Simulation summary

| formula | functional | remark | result |
|---|---|---|---|
| a single Cu adatom at a close-packed step, with Ti in every second site of its edge, of Cu(100) | transition-state theory on PBEsol | the same calculation in r2SCAN+rVV10 missed its lab check on barriers; the added element's arrangement is assumed | per-path rate constant for adatom hopping on the terrace at 25 °C 16 s⁻¹; per-path rate constant for adatom hopping on the terrace at 100 °C 3100 s⁻¹; per-path rate constant for adatom hopping on the terrace at 250 °C 1.2e+06 s⁻¹; per-path rate constant for adatom hopping on the terrace at 400 °C 3.4e+07 s⁻¹ |
| a single Ir adatom at a B step (with a triangular microfacet), with Sn in every second site of its edge, of Ir(111) | transition-state theory on PBEsol with r2SCAN+rVV10's prefactor | the same calculation in r2SCAN+rVV10 missed its lab check on barriers; the adatom is metastable, as it's lower once it enters or rearranges the surface; the added element's arrangement is assumed | per-path rate constant for adatom hopping on the terrace at 25 °C 8.2e+06 s⁻¹; per-path rate constant for adatom hopping on the terrace at 100 °C 1e+08 s⁻¹; per-path rate constant for adatom hopping on the terrace at 250 °C 1.8e+09 s⁻¹; per-path rate constant for adatom hopping on the terrace at 400 °C 8.6e+09 s⁻¹ |
| a single Co adatom at a B step (with a triangular microfacet) of Rh(111) | transition-state theory on r2SCAN+rVV10 with PBEsol's prefactor | this method missed its lab check on barriers; the slab's magnetism may be an artefact | per-path rate constant for adatom hopping on the terrace at 25 °C 3.8e+09 s⁻¹; per-path rate constant for adatom hopping on the terrace at 100 °C 1.4e+10 s⁻¹; per-path rate constant for adatom hopping on the terrace at 250 °C 6.7e+10 s⁻¹ |